Computed values

rev-vdW-DF2 run on FeTe (P4/nmm, No. 129), lattice fixed to that of FeSe finished: DOS within ~0.2 eV of E_F = 0.703 states/eV per atom, average Fermi velocity = 3.397 10⁵ m/s, spin polarisation near the Fermi level = -5.12 %, maximum spin magnetic moment on a single atom = 1.871 μ_B
DFT (PBE) run on Ir3Fe (Pm-3m, No. 221) (remark: not the ground state) finished: DOS within ~0.2 eV of E_F = 1.226 states/eV per atom, average Fermi velocity = 3.205 10⁵ m/s, spin polarisation near the Fermi level = 30.22 %, maximum spin magnetic moment on a single atom = 2.796 μ_B, direction-averaged ω_p = 6.025 eV, direction-averaged ρλ = 6.295 10⁻¹⁶ Ω m²
DFT (PBEsol) run on La3Si7 (Cmmm, No. 65), lattice fixed to that of La3Ge7 finished: DOS within ~0.2 eV of E_F = 0.557 states/eV per atom
DFT (PBEsol) run on D022 Al3Ti finished: DOS within ~0.2 eV of E_F = 0.431 states/eV per atom, average Fermi velocity = 4.635 10⁵ m/s, direction-averaged ω_p = 4.242 eV, ħω_p,ab = 4.368 eV, free-carrier plasma energy in the c direction = 3.977 eV, direction-averaged ρλ = 14.43 10⁻¹⁶ Ω m²
DFT-LDA run on Cu (I4/mmm, No. 139) finished: DOS within ~0.2 eV of E_F = 0.296 states/eV per atom, average Fermi velocity = 11.08 10⁵ m/s, energy relative to bcc = -2.49 meV/atom
DFT-LDA run on FeCO3 (R-3c), at 5 GPa finished: DOS within ~0.2 eV of E_F = 0.855 states/eV per atom, spin polarisation near the Fermi level = -100 %, maximum spin magnetic moment on a single atom = 3.517 μ_B [measured: FeCO3 (calcite type, R-3c) at ambient pressure: ordered moment 5 μB (for Fe, neutron diffraction)]
DFT (PBE) run on Pt4GeSi3 (Pm, No. 6) finished: DOS within ~0.2 eV of E_F = 0.233 states/eV per atom
revPBE run on Fe2LiNaP2 (P4mm, No. 99) finished: DOS within ~0.2 eV of E_F = 0.449 states/eV per atom
DFT (PBEsol) run on Pb2CGe (Cm, No. 8) finished: DOS within ~0.2 eV of E_F = 0.166 states/eV per atom
DFT (PBE) run on Zr2NbO6 (P-3m1, No. 164), (11-20)-plane biaxial strain: +1% finished: DOS within ~0.2 eV of E_F = 0.665 states/eV per atom, total energy per atom referenced to zero strain = 1.991 meV/atom, mean in-plane stress (negative in compression) = 3.256 GPa
RPBE run on Cd6HfCa (P4/mmm, No. 123) finished: DOS within ~0.2 eV of E_F = 0.574 states/eV per atom
DFT (r2SCAN) run on TaVP2 (P4/mmm) (remark: not the ground state) finished: DOS within ~0.2 eV of E_F = 0.519 states/eV per atom, average Fermi velocity = 4.753 10⁵ m/s, spin polarisation near the Fermi level = 15.70 %, maximum spin magnetic moment on a single atom = 2.137 μ_B
DFT-LDA run on Ni2Ir3RuSi3 (P3m1, No. 156), [0001] axis strained by -3%, remaining dimensions unchanged finished: DOS within ~0.2 eV of E_F = 0.671 states/eV per atom
optB86b-vdW run on MoWNbS6 (Cm, No. 8), +2% biaxial strain parallel to (100), zero out-of-plane strain finished: DOS within ~0.2 eV of E_F = 0.317 states/eV per atom
DFT (r2SCAN) run on Ti2NaCAs (P4mm, No. 99), under uniaxial strain of -3.6% in the [100] direction (remark: doubtful) finished: DOS within ~0.2 eV of E_F = 0.318 states/eV per atom
DFT (r2SCAN) run on SiSBr2 (C2/m, No. 12) finished: DOS within ~0.2 eV of E_F = 0.290 states/eV per atom
rSCAN run on Pd2Ge (P63/mmc), at 5 GPa finished: DOS within ~0.2 eV of E_F = 0.445 states/eV per atom
DFT (PBE) run on antiperovskite InSm3N, under uniaxial strain of +0.75% in the [001] direction finished: DOS within ~0.2 eV of E_F = 3.972 states/eV per atom, spin polarisation near the Fermi level = 75.29 %, maximum spin magnetic moment on a single atom = 5.415 μ_B, total energy per atom referenced to zero strain = 0.296 meV/atom, uniaxial stress σ (positive in tension) = 0.552 GPa
DFT (r2SCAN) run on B1-MoN finished: DOS within ~0.2 eV of E_F = 0.799 states/eV per atom, average Fermi velocity = 6.315 10⁵ m/s
r2SCAN+rVV10 run on Sn2GePb2 (Imm2, No. 44) finished: DOS within ~0.2 eV of E_F = 0.173 states/eV per atom
DFT (PBEsol) run on TiWP2Cl2 (P-6m2, No. 187) finished: DOS within ~0.2 eV of E_F = 0.776 states/eV per atom
DFT (PBEsol) run on WCu (R-3m) finished: DOS within ~0.2 eV of E_F = 0.615 states/eV per atom, average Fermi velocity = 5.746 10⁵ m/s
BLYP run on IrLaCsO4 (I4mm, No. 107) finished: DOS within ~0.2 eV of E_F = 0.696 states/eV per atom
revTPSS run on RuZrPb2O6 (P4/mmm, No. 123) finished: DOS within ~0.2 eV of E_F = 0.263 states/eV per atom, spin polarisation near the Fermi level = -71.76 %, maximum spin magnetic moment on a single atom = 1.400 μ_B